First-principles data

Task: estimate the DFT (r2SCAN) result for phosphammite (H9N2O4P).
Answer: r2SCAN gap without SOC 5.64 eV

Task: estimate the DFT (r2SCAN) result for lanthanum fluoride molybdate (C2/m).
Answer: r2SCAN gap without SOC 4.24 eV

Task: estimate the DFT (r2SCAN) result for Bi4H2OSr8 (I4/mmm).
Answer: r2SCAN gap without SOC 1.29 eV

Q: What does DFT (r2SCAN) give for MgSO4·5H2O (P-1)?
A: The r2SCAN gap without SOC is 5.89 eV.